DFT results

aqueous species CoCl5(H2O)²⁻, octahedral, singlet by ωB97M-V/SMD//B3LYP-D4 with no outer waters (remark: a closed shell was kept, though an open one is lower; a species may have a lower form) → highest occupied orbital eigenvalue ε_H -8.762 eV, E_LUMO (possibly a diffuse state) -0.394 eV, continuum solvation energy -726.9 kJ/mol, dipole moment relative to the centre of mass 6.83 D
Si [Fd-3m], ordered alloy with Be on 1 of 16 Si sites, neutral Si15Be cell of symmetry F-43m, in tension along [111], other stresses relaxed by DFT (r2SCAN) (remark: on a k-mesh that may miss the band edges) → theoretical band gap at 12.5% tensile strain (highest occupied to lowest unoccupied level, zero if the solute adds carriers) 0.00 eV, theoretical band gap at 15% tensile strain (highest occupied to lowest unoccupied level, zero if the solute adds carriers) 0.00 eV, theoretical band gap at 17.5% tensile strain (highest occupied to lowest unoccupied level, zero if the solute adds carriers) 0.00 eV, theoretical band gap at 20% tensile strain (highest occupied to lowest unoccupied level, zero if the solute adds carriers) 0.00 eV, theoretical band gap at 22.5% tensile strain (highest occupied to lowest unoccupied level, zero if the solute adds carriers) 0.00 eV, theoretical band gap at 25% tensile strain (highest occupied to lowest unoccupied level, zero if the solute adds carriers) 0.00 eV